First-principles data

[hybrid DFT (HSE06)] ScAlPAs (Cm): mean bond length between the Sc site and its 4 nearest neighbours = 2.597 angstrom
[DFT (PBEsol)] Cs₂AuScH₆ (No. 8): mean bond length between the Sc site and its 4 nearest neighbours = 1.978 angstrom
[DFT (r2SCAN)] Ag2Sc2S3Se (C2): mean bond length between the Sc site and its 4 nearest neighbours = 2.478 angstrom
[hybrid DFT (HSE06)] CuCdScS₃ (No. 8): mean bond length between the Sc site and its 4 nearest neighbours = 2.452 angstrom
[DFT (r2SCAN)] ScAl3N4 (Pm): mean bond length between the Sc site and its 4 nearest neighbours = 2.064 angstrom
[hybrid DFT (HSE06)] ScSbV2O8 (P2): mean bond length between the Sc site and its 4 nearest neighbours = 1.994 angstrom